Computed values

We ran r2SCAN meta-GGA on cubic InTm3 (Pm-3m, cubic) (remark: 4f moments left out) and found that its net magnetization is 0.4 Bohr magnetons per atom.